Calculated properties

ruthenium dioxide (110)/1L gallium telluride by r2SCAN+rVV10 with HSE06 band edges (remark: this method failed a lab check: a barrier's change between two contacts, against spectra) => Schottky barrier to the conduction band 1.40 eV, Schottky barrier to the valence band 0.723 eV
Sr-terminated strontium hafnate (101)/titanium(0001) interface by r2SCAN+rVV10 with HSE06 band edges => Schottky barrier to the conduction band 1.27 eV
orthorhombic chrome carbide (001)/trigonal MgO$_{2}$H$_{2}$(0001) contact by r2SCAN+rVV10 with HSE06 band edges (remark: this method failed a lab check: a barrier's change between two metals on one substrate) => Schottky barrier to the conduction band 3.01 eV, Schottky barrier to the valence band 3.54 eV
Fd-3m LiGa(100) on P63mc AlN(10-10) by r2SCAN+rVV10 with HSE06 band edges (remark: this method failed a lab check: a barrier's change between two metals on one substrate) => Schottky barrier to the conduction band 2.72 eV, Schottky barrier to the valence band 2.92 eV
fcc silver(110)/cubic cesium bromide (110) contact, fit 2 by r2SCAN+rVV10 with HSE06 band edges (remark: this method failed a lab check: a barrier's change between two metals on one substrate) => Schottky barrier to the conduction band 2.36 eV, Schottky barrier to the valence band 3.20 eV
antiperovskite Ti$_{3}$AlN(100)/cubic barium stannate (100) contact, fit 3 by r2SCAN+rVV10 with HSE06 band edges (remark: this method failed a lab check: a barrier's change between two metals on one substrate) => Schottky barrier to the conduction band -0.546 eV, Schottky barrier to the valence band 3.13 eV
vanadium contact to indium phosphide (001) by r2SCAN with HSE06 band edges (remark: this method failed a lab check: a barrier's change between two contacts on one III–V crystal; this method failed a lab check: a barrier's change between two nitrides or other such compounds on Si or Ge) => Schottky barrier to the conduction band 0.471 eV, Schottky barrier to the valence band 0.865 eV
R-3m PtCoO2(11-20) on R-3m CuAlO2(11-20), fit 2 by r2SCAN+rVV10 with HSE06 band edges (remark: this method failed a lab check: a barrier's change between two metals on one substrate) => Schottky barrier to the conduction band 2.17 eV, Schottky barrier to the valence band 1.32 eV
Pmmn Ag3Sn(100) on P21/m V2O5(001) by r2SCAN+rVV10 with HSE06 band edges (remark: this method failed a lab check: a barrier's change between two metals on one substrate) => Schottky barrier to the conduction band 0.322 eV, Schottky barrier to the valence band 2.51 eV
fcc gold(100)/rock-salt magnesium oxide (100) contact by r2SCAN+rVV10 with HSE06 band edges (remark: this method failed a lab check: a barrier's change between two metals on one substrate) => Schottky barrier to the conduction band 3.65 eV, Schottky barrier to the valence band 3.04 eV
hexagonal pentatitanium trisilicide (10$\bar{1}$0)/zinc-blende aluminum antimonide (110) contact by r2SCAN+rVV10 with HSE06 band edges (remark: this method failed a lab check: a barrier's change between two metals on one substrate) => Schottky barrier to the conduction band 1.10 eV, Schottky barrier to the valence band 0.453 eV
B2 HoRh(110)/cubic boron arsenide (110) contact by r2SCAN+rVV10 with HSE06 band edges (remark: this method failed a lab check: a barrier's change between two metals on one substrate; 4f levels left out) => Schottky barrier to the conduction band 0.958 eV, Schottky barrier to the valence band 0.796 eV
orthorhombic nickel germanide (001)/cubic zinc sulfide (100) contact by r2SCAN+rVV10 with HSE06 band edges (remark: this method failed a lab check: a barrier's change between two metals on one substrate) => Schottky barrier to the conduction band 1.48 eV, Schottky barrier to the valence band 1.92 eV
fcc copper(111)/cubic sodium bromide (100) contact, fit 2 by r2SCAN+rVV10 with HSE06 band edges (remark: this method failed a lab check: a barrier's change between two metals on one substrate) => Schottky barrier to the conduction band 2.23 eV, Schottky barrier to the valence band 3.11 eV
tetragonal Ta$_{4}$N$_{5}$(001)/cubic sodium fluoride (100) contact by r2SCAN+rVV10 with HSE06 band edges (remark: this method failed a lab check: a barrier's change between two metals on one substrate) => Schottky barrier to the conduction band 1.08 eV, Schottky barrier to the valence band 7.75 eV
Si$_{0.8}$Al$_{0.2}$O$_{1.9}$/gallium nitride stack by r2SCAN with hybrid band edges (remark: a learned potential made the glass; this method failed a lab check: barrier for electrons) => conduction band offset (barrier for electrons) 3.69 eV
CsCl-type NdCd(110)/cubic sodium chloride (100) contact, fit 2 by r2SCAN+rVV10 with HSE06 band edges (remark: this method failed a lab check: a barrier's change between two metals on one substrate; 4f levels left out) => Schottky barrier to the conduction band 1.48 eV, Schottky barrier to the valence band 5.21 eV
bcc molybdenum(110)/orthorhombic strontium stannate (010) contact, fit 3 by r2SCAN+rVV10 with HSE06 band edges (remark: this method failed a lab check: a barrier's change between two metals on one substrate) => Schottky barrier to the conduction band 0.184 eV, Schottky barrier to the valence band 3.39 eV
rutile ruthenium dioxide (101)/grossite calcium dialuminate (100) contact by r2SCAN+rVV10 with HSE06 band edges (remark: this method failed a lab check: a barrier's change between two metals on one substrate) => Schottky barrier to the conduction band 3.55 eV, Schottky barrier to the valence band 2.33 eV
magnesium titanate (10$\bar{1}$4)/niobium(110) interface by r2SCAN+rVV10 with HSE06 band edges => Schottky barrier to the conduction band 0.818 eV
cubic yttrium hexaboride (110)/tetragonal germanium dioxide (110) contact by r2SCAN+rVV10 with HSE06 band edges (remark: this method failed a lab check: a barrier's change between two metals on one substrate) => Schottky barrier to the conduction band -0.156 eV, Schottky barrier to the valence band 3.91 eV
P63/mmc Ru(10-10) on Ibam Ba2ZnBi2(110) by r2SCAN+rVV10 with HSE06 band edges (remark: this method failed a lab check: a barrier's change between two metals on one substrate) => Schottky barrier to the conduction band 0.0427 eV, Schottky barrier to the valence band -0.0108 eV
zirconium disilicide contact to indium phosphide (001) by r2SCAN with HSE06 band edges (remark: this method failed a lab check: a barrier's change between two contacts on one III–V crystal; this method failed a lab check: a barrier's change between two nitrides or other such compounds on Si or Ge) => Schottky barrier to the conduction band 0.292 eV, Schottky barrier to the valence band 1.04 eV
body-centered tetragonal indium(101)/cubic silver chloride (100) contact by r2SCAN+rVV10 with HSE06 band edges (remark: this method failed a lab check: a barrier's change between two metals on one substrate) => Schottky barrier to the conduction band 0.960 eV, Schottky barrier to the valence band 1.40 eV